Simulation summary

ScGaNAs (space group P3m1, trigonal), on the lattice of GaAlNAs by DFT-PBEsol -> nearest-neighbor distance averaged over all atoms 2.055 Å, ⟨d⟩ from the Sc site to its 3 NNs 2.057 Å
rock-salt VN (space group Fm-3m), on the lattice of VC by DFT (LDA) -> nearest-neighbor distance averaged over all atoms 2.044 Å, ⟨d⟩ from the N site to its 6 NNs 2.044 Å